Simulation summary

Calculations on a neutral Zn vacancy in CaZn (Cmcm) (24-atom cell) with DFT-HSE06 yield a DOS near EF (about ±0.4 eV) of 0.630 states/eV per atom.
Calculations on SrLaCu2Sb2 (P-3m1) with DFT-r2SCAN yield a DOS near EF (about ±0.4 eV) of 0.351 states/eV per atom.
With r2SCAN+SOC, we obtain for neutral interstitial helium in intermetallic Ru₂PtGa₄ (I4/mmm) (28-atom cell) a DOS near EF (about ±0.4 eV) of 0.370 states/eV per atom.
Calculations on Ni₅GeS₂ (I4/mmm) with rVV10 yield a DOS near EF (about ±0.4 eV) of 0.649 states/eV per atom.
With vdW-DF2, we obtain for a neutral nickel monovacancy (12-fold site) in Ni₆Zn₂C (nickel zinc carbide) (P4/mmm) (36-atom cell) (remark: doubtful: the average over energy may be far from the value at the Fermi level itself, and can even change the other way) a DOS near EF (about ±0.4 eV) of 0.624 states/eV per atom.
Calculations on neutral interstitial hydrogen in Hf₃VC₂As₂ (P3m1) (32-atom cell) with DFT (LDA) yield a DOS near EF (about ±0.4 eV) of 0.417 states/eV per atom.
With DFT-PBEsol, we obtain for a neutral tungsten monovacancy in intermetallic Ta₃W (R-3m) (32-atom cell) a DOS near EF (about ±0.4 eV) of 1.066 states/eV per atom.
Calculations on intermetallic Fe₄CoNi₁₁ (P4/mmm) with r2SCAN-L yield a DOS near EF (about ±0.4 eV) of 0.731 states/eV per atom, a spin polarisation of the electronic states near the Fermi level of -59.86 % and a largest single-site spin moment (m_max) of 2.917 Bohr magnetons.